Computed values

LAK on r2SCAN geometries gives a Zn atom (bonded to 4 O; 3.95 Å from the defect) at an O vacancy holding two H (charge 0; as two H on metals; the missing O was bonded to 3 In and 1 Zn; nearest metals In at 1.7 Å, Zn at 2.3 Å, In at 2.4 Å, In at 2.7 Å and In at 3.6 Å) in non-crystalline In-Zn oxide of metal composition In:Zn = 1:3 (remark: such values missed their lab check; a learned potential made the glass) a C_Q(⁶⁷Zn) of 19.7 MHz.
LAK on r2SCAN geometries predicts that a Zn atom (bonded to 4 O; 3.14 Å from the defect) at an O vacancy with one H 2.5 Å away (charge -1; as H on metal; the missing O was bonded to 1 Ga and 3 Zn; the metals nearest to the vacant site are Ga at 1.6 Å, Zn at 1.6 Å, Zn at 1.7 Å, Zn at 2.5 Å and Ga at 3.2 Å) in non-crystalline Ga-Zn oxide of metal composition Ga:Zn = 1:5 (remark: such values missed their lab check; a learned potential made the glass; metals trap two of the electrons, and in HSE06 such forms are almost never as stable as charge +1) has a C_Q(⁶⁷Zn) of 15.5 MHz.
HSE06 on r2SCAN geometries predicts that a Zn atom (bonded to 3 O; to 4 O without the defect; 3.63 Å from the defect) at interstitial H (charge -1; as a hydroxyl; nearest metals Zn at 2.5 Å, Zn at 2.6 Å, Ga at 2.7 Å, Zn at 2.7 Å and Ga at 2.7 Å) in non-crystalline Ga-Zn oxide of metal composition Ga:Zn = 1:2 (remark: such values missed their lab check; a learned potential made the glass; metals trap two of the electrons, and in HSE06 such forms are almost never as stable as charge +1; includes a lasting rearrangement of the glass; the sign means little, as η is near 1) has a C_Q(⁶⁷Zn) of 40.0 MHz.
r²SCAN gives a Zn atom (bonded to 4 O; 2.65 Å from the defect) at interstitial H (charge -1; as a hydroxyl; nearest metals Zn at 2.6 Å, Zn at 2.6 Å, Zn at 2.6 Å, Ga at 2.7 Å and Zn at 2.7 Å) in amorphous indium gallium zinc oxide with an atomic ratio of In:Ga:Zn = 1:3:6 (remark: such values missed their lab check; a learned potential made the glass; metals trap two of the electrons, and in HSE06 such forms are almost never as stable as charge +1; includes a lasting rearrangement of the glass; the sign means little, as η is near 1) a C_Q(⁶⁷Zn) of 21.7 MHz and a quadrupolar asymmetry of 0.92.
r²SCAN predicts that a Zn atom (bonded to 4 O and 1 H; to 4 O without the defect; 1.99 Å from the defect) at interstitial H (charge -1; as H on metal; nearest metals Zn at 1.6 Å, Zn at 2.0 Å, Zn at 3.2 Å, Ga at 3.2 Å and Zn at 3.5 Å) in amorphous Ga-Zn oxide (Ga:Zn = 1:1) (remark: such values missed their lab check; a learned potential made the glass; usually not the lowest form at this charge) has a C_Q(⁶⁷Zn) of 25.3 MHz and a quadrupolar asymmetry of 0.35.
LAK on r2SCAN geometries gives a Zn atom (bonded to 4 O at 1.96 to 2.02 Å) in non-crystalline In-Zn oxide of metal composition In:Zn = 1:5 (undefected host, quenched structure no. 6) (remark: such values missed their lab check; a learned potential made the glass) a C_Q(⁶⁷Zn) of -12.7 MHz.
r2SCAN with semicore states predicts that a Zn atom (bonded to 4 O at 1.91 to 2.22 Å) in amorphous In-Zn oxide (In:Zn = 1:2) (defect-free, quenched sample 7) (remark: such values missed their lab check; a learned potential made the glass) has a C_Q(⁶⁷Zn) of 24.3 MHz.
r²SCAN gives a Zn atom (bonded to 4 O; 3.97 Å from the defect) at an O vacancy holding one H (charge -1; as H on metal; the missing O was bonded to 3 In and 1 Zn; nearest metals In at 2.0 Å, Zn at 2.4 Å, In at 2.4 Å, In at 2.5 Å and Zn at 2.9 Å) in amorphous In-Ga-Zn oxide (In:Ga:Zn = 2:1:3) (remark: such values missed their lab check; a learned potential made the glass; metals trap two of the electrons, and in HSE06 such forms are almost never as stable as charge +1; includes a lasting rearrangement of the glass) a C_Q(⁶⁷Zn) of 30.2 MHz and a quadrupolar asymmetry of 0.69.